[transition-state theory on r2SCAN+rVV10] Hf₂Si₂O₅N₂ (amorphous), reaction Si-O + HCl → Si-Cl + H-O of one molecule with one Si-O bond, single site chosen for a low-energy transition state: bond length 1.61 Å, Si under attack with 3 O and 1 N neighbors, departing O with 2 Si neighbors and a bond angle of 176° (remark: not checked against measurements; a learned potential made the glass; the search is unsure in glasses with a metal; the attacked bond doesn't fully break; a higher saddle may lie on the way; no tunnelling or back reaction): log10 of the rate per bond in s⁻¹ (in equilibrium with the gas at 1 bar, 400 °C) = -1.7, log10 of the rate per bond in s⁻¹ (in equilibrium with the gas at 1 bar, 900 °C) = 1.3